{"formula": "Nb1 O6 Pb2 Sc1", "sg": "No. 123", "xc": "revTPSS", "remark": "doubtful", "mean electron effective mass [electron masses]": 0.41}
{"formula": "vacancy-ordered double perovskite Cs2TeCl6", "case": "+2% biaxial strain in the (001) plane", "xc": "DFT (LDA)", "mean electron effective mass [electron masses]": 0.65}
{"formula": "ordered W0.5Mo0.5S2", "case": "two-dimensional crystal", "xc": "DFT-PBE", "mean electron effective mass [electron masses]": 0.39}
{"formula": "spinel CdGa2O4", "xc": "r2SCAN+D4", "mean electron effective mass [electron masses]": 0.21}
{"formula": "Cu1 P2", "sg": "No. 14", "case": "+2.25% shear strain between [010] and [001]", "xc": "DFT (LDA)", "remark": "doubtful", "mean electron effective mass [electron masses]": 0.36}
{"formula": "C6 Si5 Sn1", "sg": "No. 5", "case": "at 10 GPa", "xc": "DFT-PBE", "mean electron effective mass [electron masses]": 0.29}
{"formula": "Al1 B7 N8", "sg": "No. 42", "xc": "r2SCAN+D3(BJ)", "remark": "doubtful", "mean electron effective mass [electron masses]": 0.96}
{"formula": "ordered Na0.5K1.5S", "sg": "No. 227", "xc": "DFT-PBE", "mean electron effective mass [electron masses]": 0.32}
{"formula": "cubic LaAlO3", "sg": "Pm-3m", "case": "+2% biaxial strain in the (111) plane, other dimensions held", "xc": "DFT-r2SCAN", "mean electron effective mass [electron masses]": 0.58}
{"formula": "Pb2SnZrO6", "sg": "Fm-3m", "xc": "DFT-r2SCAN", "mean electron effective mass [electron masses]": 0.30}
{"formula": "Sc3Al2N5", "sg": "Immm", "xc": "DFT-r2SCAN", "remark": "doubtful", "mean electron effective mass [electron masses]": 0.38}
{"formula": "Bi2 S1 Te2", "case": "two-dimensional crystal, +1% biaxial strain in its plane", "xc": "DFT-PBEsol", "mean electron effective mass [electron masses]": 0.09}
{"formula": "Al1 B1 N3 Y1", "sg": "No. 156", "xc": "DFT-r2SCAN", "mean electron effective mass [electron masses]": 0.26}
{"formula": "Ga1 In1 O7 Zn4", "sg": "No. 194", "case": "+1.2% biaxial strain in the (0001) plane", "xc": "DFT-PBE", "mean electron effective mass [electron masses]": 0.16}
{"formula": "demicheleite-(Cl) (BiSCl)", "case": "-1.5% uniaxial strain along [010]", "xc": "PBE+D3(BJ)", "mean electron effective mass [electron masses]": 0.74}
{"formula": "elpasolite-type Cs2AgInF6", "xc": "PBEsol+D3", "mean electron effective mass [electron masses]": 0.42}
{"formula": "ordered InGa0.5Al0.5O3", "sg": "No. 187", "xc": "DFT-PBEsol", "mean electron effective mass [electron masses]": 0.23}
{"formula": "rock-salt CaSe", "sg": "Fm-3m", "xc": "GLLB-SC", "mean electron effective mass [electron masses]": 0.41}
{"formula": "Br1 Mg2 P1", "sg": "No. 187", "xc": "DFT-PBEsol", "mean electron effective mass [electron masses]": 0.23}
{"formula": "InCrO3", "sg": "R3c", "xc": "r2SCAN+rVV10", "mean electron effective mass [electron masses]": 0.39}
{"formula": "GeSiO4", "sg": "C2", "case": "on the lattice of SnSiO4", "xc": "DFT-PBEsol", "mean electron effective mass [electron masses]": 0.64}
{"formula": "InGa3Te4", "sg": "P3m1", "xc": "PBE+rVV10L", "remark": "doubtful: the gap is so narrow that the bands may be inverted", "mean electron effective mass [electron masses]": 0.06}
{"formula": "Ge1 Hf1 O8 Si2", "sg": "No. 119", "case": "+2% biaxial strain in the (110) plane", "xc": "MS2", "mean electron effective mass [electron masses]": 0.35}
{"formula": "zincblende CdTe", "xc": "DFT (LDA)", "mean electron effective mass [electron masses]": 0.05, "experiment": "electron mass 0.11 m_e (298 K)"}
{"formula": "paraelectric SbSI", "case": "-1.2% uniaxial strain along [010]", "xc": "DFT (LDA)", "mean electron effective mass [electron masses]": 0.29}
{"formula": "ordered LiTa0.5Nb0.5O3", "sg": "No. 146", "xc": "DFT-PBEsol", "remark": "doubtful", "mean electron effective mass [electron masses]": 3.38}
{"formula": "Al2 Bi1 La1 O6", "sg": "No. 125", "xc": "PBE+D3(BJ)", "mean electron effective mass [electron masses]": 0.57}
{"formula": "inverse spinel MgGa2O4", "sg": "No. 74", "case": "-2.4% uniaxial strain along [010], other dimensions held", "xc": "GLLB-SC", "mean electron effective mass [electron masses]": 0.32}
{"formula": "O4 Si1 Ti1", "sg": "No. 216", "xc": "DFT-PBEsol", "mean electron effective mass [electron masses]": 3.60}
{"formula": "ordered CdS0.25Se0.5Te0.25", "sg": "No. 156", "xc": "GLLB-SC", "mean electron effective mass [electron masses]": 0.10}
{"formula": "O2 Si1", "sg": "No. 180", "case": "+1.5% biaxial strain in the (10-10) plane", "xc": "SCAN", "mean electron effective mass [electron masses]": 0.52, "experiment": "O2 Si1 (amorphous): electron mass 0.5 m_e (film, tunnelling effective mass, thermally grown thin oxide, Fowler-Nordheim tunnelling)"}
{"formula": "Ge1 S3 Se3 Sn2", "sg": "No. 8", "case": "on the lattice of ZrSn2S3Se3", "xc": "rev-vdW-DF2", "remark": "doubtful", "mean electron effective mass [electron masses]": 0.36}